Computed values

Calculations on rhombohedral La2CaAs2I2 [R-3m] with PBE yield a formation energy of -1.51 eV/atom.
With r²SCAN+rVV10, we obtain for BrF5 [Cmc21] a formation energy of -1.03 eV/atom.
With r2SCAN, we obtain for rhombohedral Tl2HfB2O6 [R-3m] a formation energy of -2.48 eV/atom.
With PBEsol+DMFT at 600 K, we obtain for Sr3Cr2O8 [C2/c] (double counting: following, kelvin: 600) a magnetic ions' share of the states at the poorer edge of that gap of 0.0 %.